DFT results

gas-phase reaction Sr(C5Me5)2 → Sr(C5Me5) + C5Me5 / PBE0-D3(BJ) / shortest Sr–C bond distance to the departing ligand in the reactant: 2.749 Å / longest Sr-C contact to the leaving ligand before dissociation, in the reactant: 2.753 Å / summed Wiberg-Mayer bond order to the departing ligand: 0.31 / sum of Bader atomic charges over the leaving ligand in the reactant: -0.74 e / D_e to unrelaxed fragments: 345 kJ mol⁻¹